First-principles data

1. h-BN-like ZnS with 8.33% Ca substitution on the cation sublattice, layers constrained to be planar, stress-free, one quasi-random Zn44Ca4S48 cell: r2SCAN+rVV10 average Bader charge per Zn atom 1.00 e, average Bader charge per Ca atom 1.49 e, average Bader charge per S atom -1.04 e
2. zinc blende Zn0.67Mg0.33O with Hf on 4.17% of the cation sites and compensating vacancies on 4.17% of the cation sites, stress-free, one quasi-random Zn28Mg16Hf2O48 cell: r2SCAN+rVV10 average Bader charge per Zn atom 1.26 e, average Bader charge per Mg atom 1.73 e, average Bader charge per Hf atom 2.62 e, average Bader charge per O atom -1.42 e
3. rock salt ZnO with Li on 8.33% of the cation sites and Y on 8.33% of the cation sites, stress-free, one quasi-random Zn40Li4Y4O48 cell: r2SCAN+rVV10 average Bader charge per Zn atom 1.32 e, average Bader charge per Y atom 2.16 e, average Bader charge per Li atom 0.90 e, average Bader charge per O atom -1.36 e
4. wurtzite ZnO alloyed with Cd at 25% of the cation sites, (0001) film at 0% biaxial strain, one quasi-random Zn36Cd12O48 cell: r2SCAN+rVV10 average Bader charge per Zn atom 1.29 e, average Bader charge per Cd atom 1.21 e, average Bader charge per O atom -1.27 e
5. wurtzite ZnO co-doped with Na (8.33% of cation sites) and B (8.33% of cation sites), stress-free, one quasi-random Zn40Na4B4O48 cell: r2SCAN+rVV10 average Bader charge per Zn atom 1.29 e, average Bader charge per Na atom 0.86 e, average Bader charge per B atom 2.41 e, average Bader charge per O atom -1.35 e